Computed values

| Crystal | Case | Functional | Remark | Initial-state Zn 1s binding energy relative to the average for zinc in the defect-free film [eV] | Zn 1s BE shift (initial state only, same atom, defective minus pristine) [eV] |
|---|---|---|---|---|---|
| amorphous InGaZnO4 cooled from the melt at 3 K/ps | Zn atom (bonded to 4 O; 3.09 Å from the defect) at interstitial H (charge -1; as H on metal; nearest metals Ga at 1.6 Å, Zn at 2.0 Å, Zn at 2.4 Å, Ga at 3.1 Å and Zn at 3.1 Å) | DFT (r2SCAN) | not checked against measurements; a learned potential made the glass; usually not the lowest form at this charge; without the cell's charged background, about 0.2 eV higher per unit of positive charge; with the core hole its sign may differ | 0.10 | -0.06 |